With PBEsol, we obtain for the (110) facet of AgNaO (I4/mmm, #139) (19.9 Å film) a mean distance to the nearest neighbour of 2.136 Å, a distance between the film's outermost nuclei of 17.71 Å and a shortest distance between two atoms of 2.031 Å.

Calculations on the (100) facet of tetragonal TiSrO$_3$ (8.3 Å film) with PBE yield a mean distance to the nearest neighbour of 2.010 Å, a distance between the film's outermost nuclei of 7.602 Å and a shortest distance between two atoms of 1.762 Å.

With PBE+D3(BJ), we obtain for a free-standing 2D crystal of B$_2$S$_2$Te (P$\bar{3}$m1, #164) (2 layers) a mean distance to the nearest neighbour of 2.043 Å, a height between the outermost atoms of 16.05 Å and a mean spacing of the layers of 9.569 Å.

Calculations on the (11$\bar{2}$0) facet of WSiC$_2$ (P3m1, #156) (6.2 Å film) with PBE yield a mean distance to the nearest neighbour of 1.891 Å, a distance between the film's outermost nuclei of 4.940 Å and a shortest distance between two atoms of 1.805 Å.

With PBEsol, we obtain for the (100) facet of PdCo$_3$ (Imm2, #44) (5.1 Å film) a mean distance to the nearest neighbour of 2.384 Å, a distance between the film's outermost nuclei of 4.227 Å and a shortest distance between two atoms of 2.351 Å.

With PBEsol, we obtain for a film, in (110) orientation, of NiPtSi$_2$ (about 9 Å thick, with Ru for the outermost Ni) a mean distance to the nearest neighbour of 2.355 Å, a height between the outermost atoms of 7.261 Å and a distance from a replaced site to the nearest atom of the rest of the film of 2.340 Å.

With PBE+D3(BJ), we obtain for a free-standing 2D crystal of BiSbI$_6$ (P312, #149) (2 layers) a mean distance to the nearest neighbour of 3.043 Å, a height between the outermost atoms of 10.54 Å and a mean spacing of the layers of 6.938 Å.

With PBEsol, we obtain for the (001) surface of rock-salt HfN (Fm-3m) (9.0 Å film) a mean distance to the nearest neighbour of 2.172 Å, a distance between the film's outermost nuclei of 6.819 Å and a shortest distance between two atoms of 2.097 Å.

With PBE, we obtain for the (100) facet of ZnCd$_2$S$_3$ (I$\bar{4}$m2, #119) (8.1 Å film) a mean distance to the nearest neighbour of 2.413 Å, a distance between the film's outermost nuclei of 6.543 Å and a shortest distance between two atoms of 2.312 Å.

With PBE, we obtain for the (100) surface of CsNa2BO3 (Pmmn) (11.7 Å film) a mean distance to the nearest neighbour of 1.876 Å, a distance between the film's outermost nuclei of 10.57 Å and a shortest distance between two atoms of 1.379 Å.

With PBEsol, we obtain for the (10$\bar{1}$0) facet of VAlC$_2$ (P6$_3$mc, #186) (14.3 Å film) a mean distance to the nearest neighbour of 1.920 Å, a distance between the film's outermost nuclei of 12.97 Å and a shortest distance between two atoms of 1.840 Å.

With r2SCAN, we obtain for the (001) facet of rutile ZnF$_2$ (P4$_2$/mnm, #136) (4.7 Å film) a mean distance to the nearest neighbour of 1.882 Å, a distance between the film's outermost nuclei of 3.161 Å and a shortest distance between two atoms of 1.859 Å.

Calculations on the (11-20) surface of wurtzite GaAs (P63mc) (6.0 Å film) with PBEsol yield a mean distance to the nearest neighbour of 2.447 Å, a distance between the film's outermost nuclei of 4.458 Å and a shortest distance between two atoms of 2.426 Å.

Calculations on the (111) facet of L12 Pt$_3$Mn (Pm$\bar{3}$m, #221) (6.7 Å film) with PBEsol yield a mean distance to the nearest neighbour of 2.710 Å, a distance between the film's outermost nuclei of 4.568 Å and a shortest distance between two atoms of 2.690 Å.

Calculations on the (11-20) surface of CdZnSe2 (P3m1) (8.4 Å film) with PBE yield a mean distance to the nearest neighbour of 2.486 Å, a distance between the film's outermost nuclei of 6.964 Å and a shortest distance between two atoms of 2.405 Å.

With PBEsol, we obtain for the (010) facet of E-phase NiTiSi (7.3 Å film) a mean distance to the nearest neighbour of 2.343 Å, a distance between the film's outermost nuclei of 5.758 Å and a shortest distance between two atoms of 2.244 Å.

Calculations on the (10$\bar{1}$0) facet of Ni$_3$W$_2$Si Laves phase (12.3 Å film) with PBE yield a mean distance to the nearest neighbour of 2.433 Å, a distance between the film's outermost nuclei of 11.06 Å and a shortest distance between two atoms of 2.292 Å.

With PBEsol, we obtain for the (101) facet of Al$_4$CuRu (P4/mmm, #123) (10.0 Å film) a mean distance to the nearest neighbour of 2.458 Å, a distance between the film's outermost nuclei of 7.913 Å and a shortest distance between two atoms of 2.408 Å.

Calculations on the (001) surface of C54 TiSi2 (Fddd) (10.6 Å film) with PBEsol yield a mean distance to the nearest neighbour of 2.508 Å, a distance between the film's outermost nuclei of 8.511 Å and a shortest distance between two atoms of 2.484 Å.

With LDA, we obtain for the (11$\bar{2}$0) facet of Ti$_2$CN (R$\bar{3}$m, #166) (6.0 Å film) a mean distance to the nearest neighbour of 1.984 Å, a distance between the film's outermost nuclei of 4.473 Å and a shortest distance between two atoms of 1.952 Å.

Calculations on the (001) surface of Ga2Al2GeO8 (C2/m) (7.6 Å film) with PBEsol yield a mean distance to the nearest neighbour of 1.820 Å, a distance between the film's outermost nuclei of 6.919 Å and a shortest distance between two atoms of 1.745 Å.

With PBE, we obtain for the (001) facet of tetragonal GeO$_2$ (5.8 Å film) a mean distance to the nearest neighbour of 1.827 Å, a distance between the film's outermost nuclei of 6.346 Å and a shortest distance between two atoms of 1.827 Å.

Calculations on the (100) facet of GeSiO$_4$ (Pmn2$_1$, #31) (4.2 Å film) with PBEsol yield a mean distance to the nearest neighbour of 1.702 Å, a distance between the film's outermost nuclei of 4.858 Å and a shortest distance between two atoms of 1.537 Å.

Calculations on a sheet of Bi2Sb2Se5S with PBE yield a mean distance to the nearest neighbour of 2.851 Å, a height between the outermost atoms of 6.977 Å, a lattice constant a of 4.101 Å, a lattice constant b of 7.111 Å, a mean distance from S to its 3 nearest neighbours of 2.979 Å and a mean distance from Se to its 3 nearest neighbours of 2.880 Å.